ZnV2N [R-3m, #166], (11-20) surface plane, film thickness 7.1 Å
functional: DFT-HSE06
WF: 3.6 eV

Ga5RhZr3 [P-62m, #189], (10-10) surface plane, film thickness 17.2 Å
functional: DFT-r2SCAN
WF: 3.6 eV

AlSb [Cm], (010) surface, 6.4 Å film
functional: DFT-r2SCAN
WF: 4.1 eV
experimental value: AlSb (zincblende, F-43m): work function = 4.86 eV

GaZnAu2La [I-4m2, #119], (100) surface plane, film thickness 8.6 Å
functional: OFR2
WF: 3.7 eV

Sn3TaS6Se2, neutral tin-site vacancy (next to 6 S) in a sheet, periodic cell with 36 atoms
functional: EV93
remark: doubtful
WF: 5.8 eV

InIrY2 [P4/mmm, #123], (110) surface plane, film thickness 9.7 Å
functional: DFT-r2SCAN
WF: 3.4 eV

PdEuGe3 [I4mm, #107], (100) surface plane, film thickness 6.6 Å
functional: DFT-PBEsol
WF: 4.1 eV

InBa4O [I4_1/a, #88], (001) surface plane, film thickness 13.5 Å
functional: vdW-DF
WF: 0.4 eV